Relaxed structures from a DFT study of these cases:
- an N dangling bond (backed by two Ga and one Al) with O in place of the N near the interface of Si3N4 on the polar faces of Al0.25Ga0.75N
- an N dangling bond (backed by two Ga and one Al) near the interface of Si3N4 on the polar faces of Al0.25Ga0.75N

They can include metastable forms and reference structures, such as a clean host or a free molecule. Learned potentials proposed many of the starting structures, and made any amorphous part.

A periodic cell (Al20Ga55H20N145OSi50, charge +1, net moment 1 μB), relaxed in HSE06:
291
Lattice="11.4786 0 0 -0.4415 11.4701 0 -0.3003 -0.2072 23.7841" pbc="T T T"
N 10.192 1.202 0.485
N 0.04 6.635 0.531
N 9.173 4.416 0.678
N 7.006 1.972 0.779
N 3.834 2.718 0.832
N 0.752 3.524 0.836
N 6.091 5.026 0.76
N 2.115 8.906 0.839
N 10.544 9.69 0.818
N 4.305 11.08 0.777
N 8.309 7.39 0.905
N 5.247 8.063 0.89
N 1.637 0.42 0.954
N 3.104 5.814 0.957
O 7.506 10.439 0.996
Ga 8.751 2.506 1.243
Ga 10.144 7.863 1.328
Al 9.217 10.966 1.296
Ga 6.546 0.264 1.373
Ga 3.361 0.9 1.441
Al 0.404 1.678 1.36
Ga 5.694 3.184 1.388
Ga 10.953 4.875 1.393
Ga 7.833 5.588 1.433
Al 4.769 6.277 1.444
Ga 1.788 7.055 1.371
Al 0.828 10.196 1.417
Ga 2.582 4.102 1.455
Ga 6.995 8.661 1.477
Ga 3.891 9.331 1.492
N 8.793 2.518 3.247
N 9.229 10.94 3.218
N 6.533 0.198 3.328
N 0.361 1.759 3.274
N 5.666 3.318 3.346
N 10.965 4.848 3.306
N 10.104 7.843 3.287
N 0.86 10.077 3.325
N 3.495 0.957 3.384
N 2.578 4.058 3.402
N 7.826 5.552 3.357
N 4.83 6.332 3.364
N 1.733 7.113 3.367
N 6.949 8.627 3.398
N 3.895 9.321 3.414
Ga 1.687 0.446 3.912
Ga 10.099 1.242 3.929
Ga 7 2.005 3.909
Ga 9.201 4.291 3.942
Al 3.044 5.833 3.912
Ga 10.545 9.65 3.92
Ga 7.457 10.435 3.942
Ga 3.906 2.757 3.982
Ga 0.805 3.523 3.96
Al 6.091 5.055 3.962
Ga -0.033 6.609 3.987
Ga 8.325 7.352 3.954
Al 5.223 8.084 3.993
Al 2.137 8.854 3.991
Ga 4.352 11.142 4.016
N 3.001 5.841 5.845
N 1.695 0.457 5.888
N 10.097 1.224 5.885
N 6.987 1.951 5.887
N 3.896 2.748 5.928
N 0.776 3.542 5.919
N 9.25 4.299 5.895
N 6.107 5.039 5.852
N -0.032 6.557 5.939
N 8.331 7.361 5.896
N 5.197 8.127 5.878
N 2.164 8.848 5.895
N 10.534 9.649 5.874
N 7.422 10.452 5.902
N 4.372 11.126 5.972
Al 6.55 0.207 6.518
Ga 3.455 0.958 6.549
Ga 0.384 1.733 6.544
Ga 8.761 2.495 6.498
Ga 5.672 3.254 6.519
Ga 2.571 4.049 6.511
Al 10.981 4.8 6.514
Ga 7.873 5.559 6.483
Ga 4.776 6.319 6.502
Al 1.722 7.09 6.484
Ga 10.109 7.871 6.519
Ga 6.977 8.644 6.492
Al 3.897 9.36 6.509
Ga 0.83 10.142 6.537
Ga 9.209 10.913 6.529
N 6.538 0.208 8.427
N 8.757 2.495 8.446
N 10.988 4.786 8.415
N 7.825 5.549 8.426
N 1.726 7.086 8.382
N 6.944 8.62 8.441
N 3.923 9.321 8.406
N 3.424 0.99 8.519
N 0.415 1.693 8.521
N 5.633 3.277 8.487
N 2.611 4 8.485
N 4.824 6.309 8.472
N 10.102 7.903 8.466
N 0.845 10.182 8.515
N 9.21 10.908 8.486
Ga 9.194 4.304 9.016
Al 6.107 5.029 9.04
Ga -0.043 6.598 9.016
Ga 8.312 7.354 9.006
Al 5.222 8.083 9.02
Ga 10.085 1.228 9.097
Ga 6.983 1.989 9.076
Al 3.901 2.744 9.08
Ga 0.834 3.507 9.106
Ga 3.022 5.809 9.078
Ga 2.153 8.851 9.098
Ga 7.427 10.401 9.073
Ga 4.313 11.124 9.052
Al 1.715 0.444 9.154
Ga 10.556 9.685 9.176
N 9.191 4.305 10.946
N 6.125 4.997 10.947
N -0.022 6.635 10.947
N 8.338 7.373 10.919
N 5.207 8.072 10.916
N 10.066 1.287 11.047
N 3.907 2.747 10.998
N 7.429 10.401 11.042
N 4.267 11.034 11
N 1.682 0.44 11.084
N 7.037 1.97 11.056
N 0.816 3.49 11.12
N 2.965 5.824 11.055
N 2.175 8.793 11.075
N 10.553 9.744 11.202
Ga 10.959 4.861 11.515
Ga 6.468 0.155 11.585
Al 0.349 1.698 11.636
Al 8.785 2.571 11.57
Ga 5.678 3.221 11.599
Ga 7.865 5.615 11.575
Ga 4.788 6.266 11.554
Ga 10.09 7.893 11.598
Ga 6.981 8.587 11.558
Al 3.922 9.254 11.593
Ga 3.471 0.937 11.694
Ga 2.606 4.025 11.69
Al 1.659 7.065 11.672
Ga 9.131 11.016 11.741
Ga 0.933 10.103 11.853
H 0.245 1.544 13.222
H 3.689 1.11 13.273
N 6.114 0.019 13.424
N 8.927 2.941 13.38
N 10.777 5.194 13.446
N 6.966 8.27 13.45
N 8.055 5.763 13.499
N 4.974 6.106 13.474
N 9.979 7.803 13.495
N 1.399 7.11 13.559
N 4.045 8.682 13.557
N 3.001 4.247 13.703
N 9.032 -0.005 13.806
N 5.594 3.136 13.75
N 1.549 9.802 13.815
H 6.581 3.368 13.915
H -0.042 4.527 13.866
Si 9.135 4.561 13.928
H 4.243 9.618 13.944
Si 8.382 7.407 14.015
Si -0.231 6.83 14.116
Si 5.477 7.63 14.054
H 0.467 2.672 14.309
Si 4.656 4.651 14.272
Si 2.373 8.332 14.323
H 9.333 10.976 14.357
Si 5.654 1.34 14.46
Si 6.973 11.177 14.492
Si 8.855 1.716 14.56
N 0.547 3.419 15.011
Si 0.89 10.596 15.108
N 7.283 1.378 15.159
Si 2.131 3.951 15.211
N 1.53 0.805 15.357
N 10.671 10.658 15.534
N 9.191 4.32 15.597
N 3.347 2.791 15.671
N 8.451 7.858 15.723
N 4.667 0.51 15.758
N 10.115 1.848 15.755
N 5.682 7.664 15.763
N 6.585 10.183 15.799
N -0.397 6.793 15.868
Si 10.601 3.471 16.034
N 4.737 4.844 15.983
N 2.803 8.046 16.014
Si -0.094 0.811 16.136
Si 3.026 1.194 16.104
H 9.022 5.113 16.2
N 1.952 5.296 16.276
Si 7.028 8.597 16.32
N 1.277 10.029 16.746
Si 9.796 7.591 16.758
Si 4.368 7.952 16.757
Si 5.275 10.884 16.79
H 6.426 2.066 16.946
Si 4.548 3.355 16.858
Si 0.471 5.775 17.024
Si 3.455 5.418 17.085
Si -0.372 10.206 17.157
N 4.228 9.601 17.366
N 11.069 4.227 17.467
Si 2.499 9.173 17.453
N 5.682 2.358 17.584
N 2.59 1.392 17.746
H 6.813 6.06 17.698
N 10.29 8.924 17.794
N -0.138 0.327 17.859
N 3.484 4.004 18.044
N 9.401 6.44 17.954
N 4.064 6.724 17.967
N 7.062 8.785 18.036
N 6.832 0.128 18.056
H 2.003 0.658 18.117
N 0.593 6.765 18.448
H 8.716 2.16 18.597
Si 7.927 6.003 18.659
Si 2.675 2.729 18.802
Si 7.353 10.373 18.783
Si 10.058 3.903 18.911
Si 5.885 1.283 19.035
N 9.657 2.222 18.97
N 8.355 4.437 19.202
Si 10.561 6.528 19.247
N 2.106 8.854 19.183
Si 10.363 0.694 19.279
N 8.975 10.688 19.355
Si 10.096 9.309 19.496
Si 6.503 8.137 19.607
Si 4.277 6.295 19.695
N 4.979 -0.073 19.828
N 1.314 3.037 19.83
Si 1.6 7.275 19.793
N 3.847 2.279 19.947
N 10.937 4.987 19.932
N 5.416 4.908 20.025
N 2.561 5.868 20.119
N 7.491 6.857 20.113
N 4.891 7.934 20.145
N 6.404 2.492 20.228
N 9.879 7.789 20.184
N 6.655 9.753 20.235
N 2.133 0.332 20.337
Si 7.106 4.064 20.301
N -0.031 9.897 20.437
Si 1.71 10.073 20.42
Si 1.128 4.665 20.474
Si 4.898 3.367 20.614
Si 3.765 0.726 20.658
Si 4.784 9.742 20.68
Si 1.122 1.602 20.909
N 10.984 0.939 21
H -0.389 10.709 20.955
Si 8.682 7.367 21.34
N 0.69 7.363 21.395
H 0.146 8.224 21.35
N 3.118 9.897 21.521
Si 7.226 10.063 21.899
N 7.343 4.33 22.036
N 8.369 0.253 22.071
N 0.773 4.827 22.184
N 9.547 6.02 22.21
N 8.172 8.698 22.233
N 4.052 0.941 22.334
N 4.499 3.641 22.263
N 5.495 10.13 22.292
H 7.58 0.803 22.428
Si 9.802 1.245 22.391
N 1.663 2.297 22.394
N 10.102 3.028 22.387
H 5.447 6.137 22.39
Si -0.17 6.236 22.495
Si 8.955 4.402 22.69
Si 5.756 4.751 22.791
Si 4.024 10.826 22.813
Si 3.413 2.414 22.898
Si 0.362 3.348 22.898
H 1.883 8.685 23.604
H 10.203 9.456 23.58
H 7.972 7.355 23.677
H 4.953 7.904 23.655
